Computed values

Task: estimate the optB88-vdW//r2SCAN+rVV10 result for the reaction O-H* + HfCl4 → O-HfCl3* + HCl on α-cristobalite SiO2(101) with 4.9 single silanols per nm² (1.63 nm² cell) (remark: not checked against measurements).
Answer: ΔEr for forming the adsorbed products from the non-interacting reactants -0.85 eV, overall energy change of reaction from isolated reactants to isolated products -0.50 eV, energy of the separated products relative to the separated reactants, with surface annealing -0.64 eV and E_des of the gaseous product 0.35 eV

Q: What does r2SCAN+rVV10//rev-vdW-DF2 give for AlCl2(a) → AlCl(a) + Cl(a) on the Mo(111) facet (remark: this method puts whole depositions too far uphill)?
A: The reaction energy with each species adsorbed separately is -0.34 eV.

Q: What does optB88-vdW//rev-vdW-DF2 give for the reaction RuCp(CO)* → Ru(Cp)* + CO* on Ru(0001) (remark: this method puts whole depositions too far uphill)?
A: The reaction energy with each species adsorbed separately is -0.11 eV.

Q: What does optB88-vdW//rev-vdW-DF2 give for the reaction CH3C(CH)N* → CH2C(CH)N* + H* on Si-terminated CoSi2(111) (remark: not checked against measurements)?
A: The reaction energy with each species adsorbed separately is 0.44 eV.

Q: What does RPBE//r2SCAN+rVV10 give for the etch step (*N)2(*NH)Si(NH2) + HF(g) + HF(g) → (*N)(*NH)SiF(NH2) + *NH + HF(g) (HF breaking the Si-N back bond (to *N), with a second HF as the proton's relay) on Si3N4 (amorphous, surface NH2: 4.3 nm⁻², surface NH: 4.3 nm⁻²) (at the Si that starts bonded to N at 1.71, N at 1.71, N at 1.81 and N at 1.85 Å, whose 1.81 Å bond breaks, 1.16 nm² cell) (remark: not checked against measurements; its edge-sharing tetrahedra may be unusually reactive; one patch of a glass that a learned potential made; one site of one small amorphous model; the surface is metastable, as it has a lower form)?
A: The relative energy of the separated products (separated reactants = 0) is -0.56 eV and the energy of the adsorbed products relative to the separated reactants is -0.87 eV.

Task: estimate the optB88-vdW//rev-vdW-DF2 result for formation of cyclo[C(CH2CH3)CH2CH2CH2CH]* and H* from cyclo[C(CH2CH3)CH2CH2CH2CH2]* on the Rh(111) facet (remark: not checked against measurements).
Answer: reaction energy with each species adsorbed separately -0.42 eV

Task: estimate the RPBE//rev-vdW-DF2 result for the reaction Ir(EtCp)(cod)* + O* → Ir(cod)* + cyclo[C(CH2CH3)(O)CHCHCHCH]* on Ir(111) (cod: 1,5-cyclooctadiene) (remark: this method puts whole depositions too far uphill).
Answer: reaction energy with each species adsorbed separately -1.53 eV

Task: estimate the optB88-vdW//rev-vdW-DF2 result for the reaction RuCp2* + H* → Ru(Cp)* + CpH* on Ru/Si-terminated CsCl-type RuSi(110) (remark: this method puts whole depositions too far uphill).
Answer: reaction energy with each species adsorbed separately -1.11 eV